{"formula": "an isolated pair of neutral Ga and Rb atoms", "case": "lowest electronic state found, spin-unrestricted", "xc": "scalar-relativistic r2SCAN", "number of unpaired electrons (nα − nβ) at r = 0.25 Å": 2, "number of unpaired electrons (nα − nβ) at r = 0.3 Å": 0.00, "number of unpaired electrons (nα − nβ) at r = 0.35 Å": 0.00, "number of unpaired electrons (nα − nβ) at r = 0.4 Å": 0.00, "number of unpaired electrons (nα − nβ) at r = 0.45 Å": 0.00, "number of unpaired electrons (nα − nβ) at r = 0.5 Å": 0.00}
{"formula": "an isolated pair of neutral F and Ti atoms", "case": "lowest electronic state found, spin-unrestricted", "xc": "scalar-relativistic r2SCAN", "number of unpaired electrons (nα − nβ) at r = 0.9 Å": 3, "number of unpaired electrons (nα − nβ) at r = 1 Å": 3, "number of unpaired electrons (nα − nβ) at r = 1.1 Å": 1, "number of unpaired electrons (nα − nβ) at r = 1.2 Å": 1, "number of unpaired electrons (nα − nβ) at r = 1.3 Å": 1, "number of unpaired electrons (nα − nβ) at r = 1.4 Å": 3}
{"formula": "an isolated pair of neutral Rb and In atoms", "case": "lowest electronic state found, spin-unrestricted", "xc": "scalar-relativistic r2SCAN", "number of unpaired electrons (nα − nβ) at r = 2.2 Å": 2, "number of unpaired electrons (nα − nβ) at r = 2.4 Å": 2, "number of unpaired electrons (nα − nβ) at r = 2.6 Å": 2, "number of unpaired electrons (nα − nβ) at r = 2.8 Å": 2, "number of unpaired electrons (nα − nβ) at r = 3 Å": 2}
{"formula": "isolated system of one neutral tellurium atom and one neutral cesium atom", "case": "lowest electronic state found, unrestricted calculation", "xc": "scalar-relativistic Hartree-Fock", "remark": "unlike r2SCAN's", "number of unpaired electrons (nα − nβ) at r = 0.6 Å": 3}
{"formula": "isolated system of one neutral carbon atom and one neutral aluminum atom", "case": "lowest electronic state found, unrestricted calculation", "xc": "scalar-relativistic r2SCAN", "number of unpaired electrons (nα − nβ) at r = 0.3 Å": 1, "number of unpaired electrons (nα − nβ) at r = 0.35 Å": 1, "number of unpaired electrons (nα − nβ) at r = 0.4 Å": 1, "number of unpaired electrons (nα − nβ) at r = 0.45 Å": 1, "number of unpaired electrons (nα − nβ) at r = 0.5 Å": 1, "number of unpaired electrons (nα − nβ) at r = 0.6 Å": 1}
{"formula": "isolated system of one neutral magnesium atom and one neutral osmium atom", "case": "lowest electronic state found, unrestricted calculation", "xc": "scalar-relativistic Hartree-Fock", "remark": "unlike r2SCAN's", "number of unpaired electrons (nα − nβ) at r = 0.6 Å": 2, "number of unpaired electrons (nα − nβ) at r = 0.9 Å": 2, "number of unpaired electrons (nα − nβ) at r = 1.3 Å": 2, "number of unpaired electrons (nα − nβ) at r = 1.5 Å": 4, "number of unpaired electrons (nα − nβ) at r = 1.6 Å": 4, "number of unpaired electrons (nα − nβ) at r = 1.8 Å": 4}
{"formula": "isolated system of one neutral chromium atom and one neutral manganese atom", "case": "lowest electronic state found, unrestricted calculation", "xc": "scalar-relativistic r2SCAN", "number of unpaired electrons (nα − nβ) at r = 1.2 Å": 1, "number of unpaired electrons (nα − nβ) at r = 1.3 Å": 1}
{"formula": "isolated system of one neutral yttrium atom and one neutral tellurium atom", "case": "lowest electronic state found, unrestricted calculation", "xc": "scalar-relativistic r2SCAN", "number of unpaired electrons (nα − nβ) at r = 0.8 Å": 1, "number of unpaired electrons (nα − nβ) at r = 0.9 Å": 1, "number of unpaired electrons (nα − nβ) at r = 1 Å": 1, "number of unpaired electrons (nα − nβ) at r = 1.1 Å": 1, "number of unpaired electrons (nα − nβ) at r = 1.2 Å": 3, "number of unpaired electrons (nα − nβ) at r = 1.3 Å": 3}
{"formula": "isolated system of one neutral vanadium atom and one neutral arsenic atom", "case": "lowest electronic state found, unrestricted calculation", "xc": "scalar-relativistic r2SCAN", "number of unpaired electrons (nα − nβ) at r = 0.25 Å": 0.00, "number of unpaired electrons (nα − nβ) at r = 0.3 Å": 0.00, "number of unpaired electrons (nα − nβ) at r = 0.35 Å": 0.00, "number of unpaired electrons (nα − nβ) at r = 0.4 Å": 0.00, "number of unpaired electrons (nα − nβ) at r = 0.45 Å": 0.00, "number of unpaired electrons (nα − nβ) at r = 0.5 Å": 0.00}
{"formula": "isolated system of one neutral palladium atom and one neutral xenon atom", "case": "lowest electronic state found, unrestricted calculation", "xc": "scalar-relativistic LDA", "remark": "unlike r2SCAN's", "number of unpaired electrons (nα − nβ) at r = 0.5 Å": 0.00, "number of unpaired electrons (nα − nβ) at r = 0.7 Å": 2}
{"formula": "an isolated pair of neutral B and Os atoms", "case": "lowest electronic state found, spin-unrestricted", "xc": "scalar-relativistic r2SCAN", "remark": "spin-contaminated, so the true ground state's may differ", "number of unpaired electrons (nα − nβ) at r = 1.4 Å": 1}
{"formula": "isolated system of one neutral hydrogen atom and one neutral argon atom", "case": "lowest electronic state found, unrestricted calculation", "xc": "scalar-relativistic r2SCAN", "number of unpaired electrons (nα − nβ) at r = 0.25 Å": 1, "number of unpaired electrons (nα − nβ) at r = 0.3 Å": 1, "number of unpaired electrons (nα − nβ) at r = 0.35 Å": 1, "number of unpaired electrons (nα − nβ) at r = 0.4 Å": 1, "number of unpaired electrons (nα − nβ) at r = 0.45 Å": 1, "number of unpaired electrons (nα − nβ) at r = 0.5 Å": 1}
{"formula": "isolated neutral Ti–Ti atom pair", "case": "lowest electronic state found, unrestricted calculation", "xc": "scalar-relativistic Hartree-Fock", "remark": "unlike r2SCAN's", "number of unpaired electrons (nα − nβ) at r = 1 Å": 2, "number of unpaired electrons (nα − nβ) at r = 1.1 Å": 2, "number of unpaired electrons (nα − nβ) at r = 1.2 Å": 2, "number of unpaired electrons (nα − nβ) at r = 1.3 Å": 2, "number of unpaired electrons (nα − nβ) at r = 1.4 Å": 2, "number of unpaired electrons (nα − nβ) at r = 1.5 Å": 2}
{"formula": "isolated system of one neutral sodium atom and one neutral nickel atom", "case": "lowest electronic state found, unrestricted calculation", "xc": "scalar-relativistic r2SCAN", "number of unpaired electrons (nα − nβ) at r = 1 Å": 1, "number of unpaired electrons (nα − nβ) at r = 1.1 Å": 1, "number of unpaired electrons (nα − nβ) at r = 1.2 Å": 1, "number of unpaired electrons (nα − nβ) at r = 1.3 Å": 1, "number of unpaired electrons (nα − nβ) at r = 1.4 Å": 1, "number of unpaired electrons (nα − nβ) at r = 1.5 Å": 1}
{"formula": "isolated system of one neutral yttrium atom and one neutral indium atom", "case": "lowest electronic state found, unrestricted calculation", "xc": "scalar-relativistic r2SCAN", "remark": "spin-contaminated, so the true ground state's may differ", "number of unpaired electrons (nα − nβ) at r = 2.4 Å": 2, "number of unpaired electrons (nα − nβ) at r = 2.6 Å": 2}
{"formula": "isolated system of one neutral scandium atom and one neutral copper atom", "case": "lowest electronic state found, unrestricted calculation", "xc": "scalar-relativistic CCSD(T)", "remark": "less sure, as one determinant describes the pair poorly; unlike r2SCAN's", "number of unpaired electrons (nα − nβ) at r = 0.25 Å": 0.00}